At the RPBE level, orthorhombic TaTiSi4 (space group F222) shows a DOS near EF (about ±0.2 eV) of 0.254 states/eV per atom.

According to LDA, the (0 0 1) surface of orthorhombic indium (In) (space group Cmce) (t_film = 12.6 Å) (remark: doubtful: it includes the strain energy of another functional's geometry) has a specific surface energy of 0.55 J/m2. In experiments on In (I4/mmm), the mean surface energy is 0.63 J/m² (generally measured just below the melting point).

At the HSE06@PBE level, N substituting for O (next to 1 Nb) in B-Nb2O5 (space group C2/c) (1 in 20) shows a theoretical E_LUMO − E_HOMO of 1.866 eV, a cell spin magnetic moment of 1 μB and a maximum local spin moment of 0.254 μB.

According to PBE, the (0 0 1) surface of periclase (magnesium oxide) (t_film = 6.3 Å) has a specific surface energy of 0.95 J/m2. Measurements on it find a surface energy of 1.2 J/m² ((001) face, extrapolated to 0 K, cleavage or contact angle).

At the r²SCAN level, trigonal Co7Ir3 (space group P3m1) shows a DOS near EF (about ±0.4 eV) of 0.924 states/eV per atom, a spin polarization near the Fermi level of -37.81 % and a maximum local spin moment of 1.975 μB.

According to PBEsol, an orthorhombic VZrP(1 0 0) slab (space group Pnma) (t_film = 9.8 Å) has a DOS near EF (about ±0.2 eV) of 0.697 states/eV per atom.

At the r²SCAN level, a neutral Sb interstitial in LiSb (space group P4/mmm) (32-atom cell, Li-rich) (remark: doubtful) shows a formation energy of 2.89 eV.

At the r²SCAN level, the (0 0 1) surface of monoclinic silicon (Si) (space group C2/m) (H-capped slab of thickness 11.1 Å) shows a CBM depth below vacuum of 3.83 eV.